DFT results

pristine cobalt (0001) substrate, O atom (bonded to O, and to Co of the surface; one of 2 alike) of intact adsorbed O3, coverage 1.19 × 10¹⁴ cm⁻² | PBEsol ΔSCF on r2SCAN+rVV10 geometries (remark: not checked against measurements; at best metastable, as a reacted form is lower) | O 1s XPS BE shift (ref. O bonded to O in O₃ gas, adsorbate-free surface WF added): -5.86 eV